Relaxed structures from a DFT study of an O vacancy near the interface of Al2O3 on Ga-terminated GaAs(001)

They can include metastable forms and reference structures, such as a clean host or a free molecule. Learned potentials proposed many of the starting structures, and made any amorphous part.

A periodic cell (Al56As48Ga56H2O94, charge +1, net moment 1 μB), relaxed in r2SCAN:
256
Lattice="11.3358 0 0 0 11.3358 0 -0.0466 0.1965 31.2178" pbc="T T T"
Ga 8.589 8.653 0.242
O 1.679 4.018 0.306
Ga 2.59 8.794 0.299
Ga 0.182 11.225 0.35
Ga 8.394 2.553 0.371
Ga 5.257 0.467 0.497
Ga 2.916 2.946 1.088
As 9.777 4.337 1.347
As 6.871 7.199 1.284
As 1.274 7.128 1.516
As 4.121 10.048 1.717
As 9.904 10.055 1.725
As 4.502 4.563 1.76
As 1.361 1.335 1.923
As 6.929 1.483 1.883
Ga 8.296 5.819 2.816
Ga 5.681 8.563 2.948
Ga 11.217 2.941 3.002
Ga 2.786 5.761 3.007
Ga 11.274 8.53 3.07
Ga 8.469 0.038 3.198
Ga 5.622 3.031 3.296
Ga 2.776 11.33 3.312
As 1.329 4.355 4.422
As 9.8 7.099 4.394
As 4.177 7.234 4.429
As 9.835 1.566 4.508
As 7.113 4.446 4.528
As 6.991 9.96 4.508
As 4.202 1.498 4.6
As 1.318 9.905 4.588
Ga 11.26 0.092 5.909
Ga 2.726 2.937 5.919
Ga 5.583 5.814 5.873
Ga 11.249 5.751 5.865
Ga 8.441 8.534 5.883
Ga 5.627 0.073 5.973
Ga 8.453 2.973 5.952
Ga 2.797 8.555 5.961
As 1.337 1.496 7.342
As 7.04 1.527 7.345
As 4.186 4.365 7.294
As 1.343 7.145 7.326
As 7.007 7.172 7.34
As 9.847 9.989 7.3
As 9.879 4.354 7.354
As 4.193 9.995 7.365
Ga 8.459 0.082 8.73
Ga 5.589 2.941 8.737
Ga 2.777 5.754 8.739
Ga 11.283 8.597 8.741
Ga 2.768 0.077 8.763
Ga 11.261 2.912 8.763
Ga 8.429 5.75 8.753
Ga 5.615 8.593 8.777
As 1.367 4.328 10.134
As 9.848 7.184 10.148
As 4.195 1.5 10.153
As 9.854 1.479 10.184
As 7.016 4.332 10.185
As 4.177 7.184 10.179
As 1.36 9.998 10.203
As 7.052 10.021 10.156
Ga 2.749 2.898 11.543
Ga 11.294 5.763 11.519
Ga 5.642 0.097 11.564
Ga 11.285 0.092 11.624
Ga 8.405 2.865 11.601
Ga 5.606 5.784 11.585
Ga 2.786 8.588 11.649
Ga 8.452 8.603 11.581
As 4.155 4.323 12.918
As 9.9 4.309 12.901
As 1.375 1.525 13.035
As 1.332 7.126 13.018
As 7.002 7.242 13.007
As 4.264 10.044 13.013
As 9.878 9.982 13.032
As 6.99 1.468 13.083
Ga 8.484 5.742 14.221
Ga 2.886 0.157 14.415
Ga 5.487 2.949 14.398
Ga 11.275 2.976 14.423
Ga 2.756 5.657 14.383
Ga -0.009 8.6 14.46
Ga 5.61 8.646 14.535
Ga 8.433 11.329 14.472
As 7.003 4.426 15.586
As 9.874 1.486 15.79
As 4.103 7.117 15.755
As 9.838 7.063 15.762
As 1.609 9.952 15.776
As 1.366 4.308 15.947
As 4.108 1.64 15.986
As 7.104 9.973 16.075
Ga 8.186 2.836 16.897
Ga 0.221 0.173 16.958
Ga 5.677 5.838 17.055
Ga 5.758 0.356 17.235
Ga 0.127 5.984 17.247
Ga 8.286 8.06 17.33
Ga 2.776 8.342 17.43
Ga 2.362 2.696 17.598
O 6.939 1.748 17.903
O 6.682 7.258 17.891
O 0.999 7.621 17.874
H 4.992 4.873 18.086
O 1.254 1.251 18.187
O 11.108 10.435 18.405
O 8.617 3.664 18.466
O 4.236 8.381 18.659
O 4.705 11.141 18.677
O 11.185 5.071 18.847
O 9.559 8.009 18.793
Al 11.253 8.729 18.769
O 2.772 3.789 19.107
O 2.117 9.974 19.392
Al 7.478 2.424 19.519
Al 5.919 7.745 19.51
Al 1.048 11.353 19.575
Al 9.91 3.917 19.692
Al 3.77 9.649 19.832
Al 1.261 4.74 19.99
Al 5.21 0.587 20.116
Al 4.376 3.76 20.119
O 6.289 3.761 20.088
O 6.914 0.698 20.322
O 5.21 6.23 20.276
O 2.05 6.444 20.265
O 7.463 7.03 20.31
O 9.054 2.347 20.38
O 0.261 3.197 20.36
Al 9.017 7.708 20.529
O 6.089 9.319 20.493
O 0 8.525 20.572
O 4.366 2.05 20.687
Al 6.991 5.375 20.723
O 8.96 5.001 20.828
O 10.892 11.301 20.764
O 1.831 0.942 21.023
O 8.804 9.402 21.028
Al 3.654 6.573 21.051
O 3.784 8.379 21.223
Al 7.383 10.476 21.219
O 4.218 10.9 21.228
Al 0.775 7.081 21.329
Al 9.734 1.144 21.357
O 3.491 4.655 21.372
O 0.259 5.382 21.547
Al 10.446 9.796 21.555
Al 0.898 2.275 21.68
Al 3.378 1.089 21.831
O 9.826 7.218 22.141
O 8.593 0.235 22.245
Al 5.034 9.276 22.225
Al 9.937 5.352 22.333
O 6.706 5.233 22.493
O 10.782 1.845 22.632
O 2.157 2.828 22.818
O 6.485 10.331 22.854
O 3.622 6.519 22.996
O 1.161 7.68 22.961
Al 3.099 4.491 23.09
O 6.016 7.881 23.102
O 6.662 2.082 23.201
Al 7.24 3.771 23.342
O 9.037 3.872 23.254
O 10.809 9.676 23.291
O 3.987 0.895 23.494
Al 5.447 6.183 23.45
O 3.742 9.438 23.635
Al 7.639 0.337 23.738
Al 10.809 7.641 23.725
O 4.679 4.398 23.831
Al 2.737 7.922 23.763
Al 9.828 2.472 23.98
O 10.649 5.862 23.994
Al 7.105 8.852 24.163
O 1.486 0.736 24.268
Al 5.353 1.684 24.296
Al 0.375 10.712 24.456
Al 3.075 10.926 24.48
Al 1.509 2.624 24.6
O 2.019 4.475 24.551
O 8.252 10.189 24.577
O 8.75 1.409 24.841
O 8.533 7.789 24.92
O 11.115 3.132 24.977
O 6.915 4.096 25.023
O 1.752 9.753 25.051
O 6.414 0.503 25.214
O 5.53 6.285 25.234
Al 10.791 4.857 25.373
O 2.329 7.216 25.463
O 11.01 8.183 25.492
Al 9.48 9.369 25.501
O 4.76 2.651 25.634
Al 5.145 4.463 25.595
O 6.051 9.009 25.676
O 10.606 10.786 25.81
Al 2.199 5.49 25.974
O 3.952 11.417 25.985
Al 1.323 8.499 26.213
O 9.271 5.189 26.31
Al 7.822 1.046 26.425
O 2.007 2.344 26.371
Al 5.589 10.569 26.382
Al 7.714 4.266 26.512
Al 5.844 7.444 26.485
Al 3.678 1.757 26.632
Al 8.884 7.202 26.626
O 3.662 4.862 26.713
O 0.563 5.281 26.718
O 7.944 2.665 27.107
O 8.988 9.029 27.164
O 6.12 4.681 27.387
O 7.3 6.916 27.43
Al 10.514 11.04 27.549
O 4.513 7.219 27.622
O 6.633 11.488 27.629
O 9.04 0.595 27.839
Al 0.835 2.322 27.769
O 2.067 9.015 27.784
O 4.808 9.838 27.898
O 0.666 0.58 28.01
O 10.647 3.221 28.03
O 9.971 6.949 28.018
Al 10.475 5.229 28.115
Al 4.463 5.481 28.206
O 4.328 1.717 28.253
Al 3.702 8.565 28.406
Al 8.991 2.74 28.525
O 11.044 9.72 28.572
Al 7.101 5.604 28.661
O 8.575 4.597 28.759
Al 4.863 11.361 28.772
Al 9.681 8.597 28.853
Al 1.401 10.396 28.932
O 1.878 2.885 29.089
Al 7.707 11.4 29.215
O 3.024 11.285 29.287
O 3.187 5.397 29.419
Al 3.114 1.718 29.573
O 0.181 5.401 29.575
O 5.686 5.811 29.606
O 8.425 9.817 29.748
O 8.327 1.856 29.924
Al 1.724 4.549 29.877
O 3.574 8.226 30.118
O 6.032 11.461 30.091
H 10.87 0.911 30.385
O 9.777 7.724 30.502
O 1.239 10.1 30.711
Ga 4.377 6.412 30.897
O 3.931 1.961 31.078
Ga 10.886 6.305 31.16

A periodic cell (Al56As48Ga56H2O94, charge +1, net moment 1 μB), relaxed in r2SCAN:
256
Lattice="11.3358 0 0 0 11.3358 0 -0.0466 0.1965 31.2178" pbc="T T T"
Ga 5.036 6.51 0.007
Ga 8.034 2.84 0.088
Ga 8.657 8.747 0.144
O 1.642 4.084 0.237
Ga 2.618 8.766 0.329
Ga 0.203 11.22 0.282
Ga 5.261 0.514 0.495
Ga 2.877 3.01 0.982
As 9.683 4.377 1.289
As 6.905 7.459 1.388
As 1.212 7.153 1.493
As 4.365 4.706 1.735
As 4.07 10.136 1.72
As 9.889 10.13 1.695
As 6.92 1.614 1.812
As 1.316 1.411 1.855
Ga 8.305 5.829 2.809
Ga 11.15 3.019 2.927
Ga 2.679 5.86 3.041
Ga 11.253 8.601 3.039
Ga 5.585 8.734 3.041
Ga 8.433 0.158 3.134
Ga 5.627 3.166 3.203
Ga 2.712 0.1 3.288
As 1.254 4.408 4.408
As 9.75 7.194 4.361
As 4.12 7.307 4.443
As 4.161 1.642 4.518
As 9.808 1.644 4.475
As 7.067 4.537 4.522
As 6.977 10.097 4.507
As 1.276 9.988 4.568
Ga 11.188 5.821 5.849
Ga 5.575 0.209 5.937
Ga 11.216 0.166 5.898
Ga 2.681 3.015 5.902
Ga 8.417 3.037 5.932
Ga 5.537 5.893 5.884
Ga 8.399 8.622 5.876
Ga 2.744 8.645 5.966
As 1.302 1.565 7.326
As 7 1.611 7.338
As 4.141 4.432 7.289
As 9.831 4.422 7.342
As 1.29 7.215 7.311
As 6.97 7.251 7.331
As 4.157 10.097 7.336
As 9.81 10.061 7.294
Ga 8.415 0.148 8.728
Ga 5.548 3.011 8.744
Ga 2.732 5.824 8.734
Ga 11.237 8.659 8.746
Ga 2.729 0.149 8.766
Ga 11.224 2.976 8.756
Ga 8.387 5.816 8.755
Ga 5.569 8.675 8.762
As 1.331 4.388 10.128
As 9.821 1.536 10.177
As 4.161 1.562 10.161
As 6.978 4.394 10.188
As 9.808 7.239 10.154
As 4.14 7.25 10.166
As 1.326 10.054 10.197
As 7.013 10.079 10.151
Ga 11.261 5.813 11.529
Ga 5.602 0.139 11.575
Ga 11.252 0.142 11.63
Ga 8.372 2.916 11.606
Ga 2.716 2.966 11.555
Ga 5.568 5.843 11.594
Ga 8.402 8.654 11.592
Ga 2.743 8.637 11.656
As 4.122 4.386 12.938
As 9.87 4.352 12.906
As 1.35 1.572 13.032
As 1.302 7.164 13.03
As 6.96 7.29 13.026
As 9.85 10.014 13.033
As 4.23 10.074 13.021
As 6.968 1.498 13.082
Ga 8.462 5.793 14.232
Ga 2.851 0.187 14.419
Ga 5.464 2.978 14.39
Ga 11.249 3.012 14.43
Ga 2.746 5.733 14.436
Ga 11.284 8.621 14.484
Ga 8.409 11.348 14.485
Ga 5.529 8.646 14.579
As 6.979 4.46 15.57
As 9.855 1.51 15.798
As 9.83 7.058 15.813
As 1.567 9.982 15.768
As 3.999 7.21 15.882
As 4.109 1.651 15.977
As 1.349 4.323 15.951
As 7.076 9.969 16.078
Ga 8.198 2.902 16.889
Ga 0.207 0.195 16.972
Ga 5.617 5.838 17.038
Ga 5.793 0.394 17.225
Ga 0.156 5.977 17.322
Ga 8.216 8.029 17.345
Ga 2.382 2.71 17.589
Ga 2.656 8.559 17.67
O 6.974 1.777 17.891
O 0.91 7.671 17.905
H 5.027 4.788 18.049
O 6.677 7.163 17.955
O 1.287 1.23 18.185
O 11.166 10.404 18.431
O 8.694 3.684 18.465
O 4.314 8.358 18.671
O 4.786 11.204 18.704
Al 11.119 8.696 18.82
O 11.253 5.076 18.929
O 9.44 8.002 18.868
O 2.84 3.855 19
O 2.315 9.958 19.215
Al 7.548 2.409 19.501
Al 5.842 7.598 19.55
Al 1.125 11.277 19.547
Al 10.032 3.854 19.674
Al 4.006 9.719 19.798
Al 5.22 0.751 20.125
O 6.389 3.751 20.095
Al 4.398 3.998 20.088
Al 1.393 4.729 20.115
O 6.934 0.718 20.328
O 9.142 2.276 20.306
O 0.349 3.148 20.339
O 4.956 6.048 20.252
O 1.895 6.572 20.287
O 7.373 6.885 20.407
O 6.083 9.271 20.467
Al 8.913 7.661 20.589
O -0.003 8.572 20.604
O 4.366 2.192 20.72
Al 7.244 5.176 20.811
O 10.915 11.25 20.79
O 9.061 4.878 20.879
O 1.875 0.859 20.997
Al 3.483 6.672 21.035
O 3.817 8.427 21.193
O 8.756 9.331 21.151
Al 7.349 10.466 21.213
O 4.292 10.976 21.21
O 3.1 4.622 21.267
Al 9.753 1.099 21.353
Al 0.595 7.046 21.424
Al 10.428 9.774 21.617
Al 0.915 2.185 21.653
O 0.343 5.257 21.674
Al 3.395 1.147 21.849
O 9.925 7.101 22.067
O 8.591 0.212 22.239
Al 5.021 9.26 22.252
Al 10.02 5.229 22.403
O 6.784 5.179 22.54
O 10.79 1.825 22.616
O 2.188 2.697 22.817
O 3.568 6.501 22.919
O 6.483 10.3 22.863
Al 2.996 4.443 23.017
O 1.087 7.644 23.047
O 6.04 7.844 23.053
O 6.703 2.07 23.272
O 9.047 3.825 23.34
Al 5.409 6.151 23.318
O 10.789 9.642 23.358
O 4.003 0.802 23.496
Al 7.257 3.759 23.509
O 4.648 4.316 23.604
O 3.721 9.362 23.644
Al 7.684 0.308 23.762
Al 2.688 7.85 23.807
Al 10.692 7.582 23.855
Al 9.869 2.417 24.005
O 10.666 5.785 24.05
Al 7.144 8.834 24.089
O 1.517 0.637 24.284
Al 5.367 1.572 24.278
Al 0.416 10.615 24.515
Al 3.101 10.848 24.508
Al 1.567 2.519 24.603
O 2.067 4.398 24.563
O 8.261 10.146 24.579
O 8.813 7.766 24.701
O 8.782 1.359 24.846
O 11.191 3.035 24.971
O 5.286 6.234 25.086
O 6.444 0.452 25.231
O 6.823 4.169 25.163
O 1.792 9.692 25.171
Al 5.01 4.398 25.376
Al 10.897 4.752 25.409
O 4.712 2.597 25.528
O 2.374 7.145 25.51
Al 9.504 9.347 25.51
O 11.066 8.133 25.613
O 6.126 8.902 25.649
O 10.607 10.756 25.829
Al 2.278 5.412 26.013
O 4.021 11.329 26.001
Al 5.877 7.27 26.346
Al 1.383 8.405 26.318
Al 7.813 1.12 26.413
O 2.068 2.262 26.366
O 9.423 5.071 26.363
Al 5.67 10.463 26.405
Al 8.982 7.06 26.503
Al 3.736 1.685 26.615
Al 7.623 4.524 26.706
O 3.785 4.797 26.674
O 0.664 5.189 26.747
O 7.362 6.436 26.807
O 7.964 2.75 27.046
O 8.883 8.873 27.101
Al 10.574 11.06 27.55
O 6.675 11.466 27.638
O 4.708 7.131 27.671
O 9.101 0.649 27.79
Al 0.907 2.263 27.759
O 6.118 4.437 27.864
O 2.182 8.867 27.921
O 4.88 9.752 27.947
O 0.761 0.508 28.003
O 10.722 3.118 27.99
O 9.957 6.882 28.001
Al 10.445 5.149 28.092
O 4.361 1.649 28.238
Al 4.573 5.398 28.255
Al 9.073 2.593 28.415
Al 3.859 8.413 28.517
O 11.061 9.651 28.475
O 8.696 4.456 28.819
Al 9.673 8.524 28.755
Al 4.887 11.299 28.776
Al 1.458 10.312 28.917
O 1.898 2.822 29.104
O 3.153 5.338 29.23
Al 7.711 11.434 29.221
O 3.076 11.227 29.328
Al 7.026 4.739 29.364
O 0.157 5.375 29.546
Al 3.148 1.679 29.554
O 8.452 9.84 29.678
Al 1.739 4.558 29.787
O 5.785 5.857 29.823
O 8.325 1.792 29.856
O 6.035 11.444 30.113
H 10.907 0.83 30.27
O 3.837 8.097 30.31
O 9.773 7.741 30.463
O 1.258 10.031 30.691
O 3.939 2.006 31.062
Ga 10.854 6.272 31.103

A periodic cell (Al56As48Ga56H2O94, charge +2), relaxed in r2SCAN:
256
Lattice="11.3358 0 0 0 11.3358 0 -0.0466 0.1965 31.2178" pbc="T T T"
Ga 8.629 8.706 0.178
Ga 8.381 2.575 0.322
O 1.594 4.026 0.265
Ga 2.623 8.75 0.337
Ga 0.208 11.192 0.307
Ga 5.253 0.495 0.484
Ga 2.85 2.969 1.011
As 9.746 4.363 1.318
As 6.867 7.368 1.326
As 1.219 7.14 1.505
As 4.362 4.67 1.699
As 4.087 10.106 1.72
As 9.882 10.095 1.705
As 1.316 1.361 1.891
As 6.905 1.55 1.853
Ga 8.276 5.8 2.813
Ga 11.178 2.969 2.984
Ga 2.692 5.832 3.035
Ga 5.591 8.669 3.014
Ga 11.251 8.577 3.057
Ga 8.437 0.095 3.182
Ga 5.623 3.159 3.209
Ga 2.731 0.055 3.305
As 1.275 4.383 4.416
As 9.749 7.154 4.354
As 4.123 7.275 4.44
As 4.173 1.611 4.515
As 9.805 1.605 4.497
As 7.068 4.509 4.531
As 6.968 10.028 4.508
As 1.283 9.953 4.578
Ga 11.225 0.132 5.914
Ga 5.581 0.169 5.937
Ga 2.694 2.985 5.912
Ga 8.417 3.003 5.949
Ga 11.193 5.791 5.854
Ga 5.535 5.87 5.895
Ga 8.403 8.579 5.886
Ga 2.748 8.61 5.974
As 1.308 1.538 7.329
As 6.998 1.575 7.339
As 4.146 4.405 7.294
As 9.833 4.397 7.343
As 1.291 7.185 7.314
As 6.972 7.221 7.339
As 9.812 10.027 7.296
As 4.158 10.068 7.336
Ga 8.419 0.119 8.731
Ga 5.551 2.984 8.749
Ga 2.732 5.797 8.74
Ga 2.733 0.123 8.77
Ga 11.228 2.952 8.759
Ga 8.39 5.789 8.763
Ga 11.242 8.633 8.751
Ga 5.574 8.654 8.767
As 1.33 4.366 10.13
As 4.16 1.541 10.161
As 9.822 1.515 10.174
As 6.981 4.37 10.188
As 4.142 7.229 10.164
As 9.81 7.218 10.154
As 1.328 10.033 10.198
As 7.014 10.059 10.155
Ga 11.26 5.795 11.531
Ga 5.605 0.128 11.575
Ga 11.253 0.125 11.627
Ga 2.715 2.944 11.557
Ga 8.374 2.896 11.607
Ga 5.569 5.824 11.59
Ga 8.408 8.635 11.593
Ga 2.751 8.621 11.655
As 9.869 4.334 12.907
As 4.123 4.367 12.933
As 1.346 1.555 13.033
As 1.306 7.151 13.021
As 6.961 7.272 13.019
As 9.846 10.009 13.03
As 4.233 10.066 13.018
As 6.963 1.492 13.084
Ga 8.448 5.766 14.229
Ga 2.852 0.178 14.418
Ga 5.459 2.972 14.401
Ga 11.249 2.999 14.432
Ga 2.747 5.717 14.421
Ga 11.295 8.62 14.463
Ga 8.404 11.348 14.481
Ga 5.552 8.654 14.566
As 6.963 4.454 15.591
As 9.843 1.509 15.798
As 9.827 7.066 15.77
As 4.023 7.199 15.841
As 1.569 9.976 15.768
As 1.358 4.316 15.948
As 4.099 1.64 15.989
As 7.08 9.976 16.078
Ga 8.159 2.868 16.898
Ga 0.193 0.189 16.957
Ga 5.618 5.861 17.055
Ga 5.761 0.366 17.25
Ga 0.131 5.984 17.259
Ga 8.254 8.046 17.326
Ga 2.361 2.69 17.593
Ga 2.7 8.497 17.595
O 6.937 1.756 17.91
O 6.684 7.222 17.913
O 0.953 7.636 17.894
H 4.973 4.862 18.086
O 1.263 1.23 18.182
O 11.143 10.409 18.41
O 8.623 3.666 18.474
O 4.292 8.365 18.688
O 4.739 11.156 18.715
O 9.505 7.997 18.816
Al 11.171 8.701 18.774
O 11.198 5.068 18.86
O 2.783 3.781 19.094
O 2.234 9.937 19.267
Al 7.498 2.417 19.521
Al 5.911 7.71 19.523
Al 1.096 11.293 19.544
Al 9.931 3.905 19.687
Al 3.888 9.663 19.847
Al 1.287 4.731 20.001
O 6.3 3.744 20.094
Al 4.379 3.776 20.115
Al 5.22 0.625 20.155
O 6.929 0.696 20.34
O 0.286 3.18 20.35
O 5.195 6.186 20.293
O 2.045 6.457 20.263
O 7.441 7.009 20.348
O 9.08 2.327 20.369
O 6.077 9.308 20.501
Al 8.996 7.681 20.556
O 0.019 8.534 20.573
O 4.367 2.072 20.73
Al 7.005 5.342 20.732
O 8.975 4.985 20.833
O 10.915 11.264 20.762
O 1.858 0.883 20.997
Al 3.643 6.574 21.056
O 8.801 9.372 21.062
O 3.793 8.379 21.245
Al 7.383 10.461 21.223
Al 9.754 1.114 21.34
Al 0.763 7.07 21.335
O 4.24 10.911 21.258
O 3.436 4.643 21.357
Al 0.918 2.223 21.643
O 0.286 5.354 21.559
Al 10.45 9.776 21.577
Al 3.374 1.1 21.874
O 9.867 7.192 22.134
O 8.617 0.211 22.246
Al 9.962 5.32 22.334
Al 5.039 9.26 22.254
O 6.729 5.203 22.502
O 10.809 1.815 22.614
O 2.2 2.743 22.796
O 6.5 10.31 22.867
O 3.643 6.489 23
O 1.177 7.655 22.975
Al 3.11 4.448 23.076
O 6.03 7.86 23.112
O 6.687 2.044 23.211
Al 7.262 3.737 23.344
O 9.06 3.837 23.258
O 10.824 9.636 23.32
Al 5.465 6.156 23.442
O 4.006 0.855 23.533
Al 7.661 0.308 23.738
Al 10.83 7.609 23.746
O 3.744 9.401 23.669
O 4.693 4.355 23.811
Al 2.756 7.873 23.775
Al 9.852 2.427 23.964
O 10.663 5.83 23.999
Al 7.125 8.827 24.164
O 1.511 0.679 24.268
Al 5.381 1.642 24.305
O 2.032 4.419 24.533
Al 0.408 10.658 24.487
Al 3.098 10.885 24.519
Al 1.535 2.562 24.584
O 8.267 10.162 24.583
O 8.769 1.379 24.84
O 8.58 7.761 24.896
O 11.143 3.076 24.964
O 6.927 4.067 25.024
O 6.436 0.46 25.229
O 5.551 6.245 25.229
O 1.778 9.734 25.153
Al 10.819 4.8 25.357
O 2.355 7.168 25.478
O 11.044 8.147 25.523
Al 9.509 9.345 25.489
O 4.796 2.613 25.64
Al 5.154 4.426 25.572
O 6.08 8.962 25.695
O 10.61 10.768 25.811
Al 2.225 5.432 25.966
O 3.984 11.365 26.03
O 9.3 5.134 26.308
Al 1.367 8.438 26.273
Al 7.84 1.01 26.411
O 2.038 2.299 26.36
Al 5.614 10.514 26.407
Al 7.729 4.224 26.508
Al 5.872 7.39 26.488
Al 3.711 1.723 26.634
Al 8.924 7.165 26.594
O 3.705 4.825 26.681
O 0.585 5.226 26.705
O 7.948 2.624 27.106
O 9.003 8.998 27.151
O 6.146 4.643 27.425
O 7.345 6.867 27.409
Al 10.54 11.005 27.547
O 6.65 11.452 27.644
Al 0.859 2.267 27.748
O 4.585 7.152 27.673
O 9.069 0.578 27.844
O 2.141 8.901 27.891
O 0.71 0.52 27.994
O 10.673 3.164 28.003
O 9.995 6.912 27.997
O 4.849 9.769 27.963
Al 10.482 5.182 28.079
Al 4.478 5.41 28.223
O 4.343 1.68 28.262
Al 9.027 2.682 28.497
Al 3.792 8.461 28.518
O 11.082 9.667 28.547
Al 7.156 5.565 28.645
O 8.621 4.55 28.757
Al 9.706 8.554 28.809
Al 4.883 11.325 28.779
Al 1.441 10.341 28.926
O 1.859 2.816 29.099
Al 7.721 11.396 29.205
O 3.171 5.292 29.331
O 3.058 11.239 29.318
O 0.17 5.378 29.546
Al 3.12 1.685 29.564
O 5.778 5.776 29.659
O 8.445 9.815 29.716
Al 1.723 4.522 29.825
O 8.354 1.831 29.919
O 6.048 11.457 30.106
H 10.917 0.833 30.308
O 3.801 8.071 30.29
O 9.758 7.707 30.477
O 1.275 10.031 30.707
O 3.914 1.979 31.076
Ga 10.885 6.276 31.11
Ga 4.939 6.591 31.102
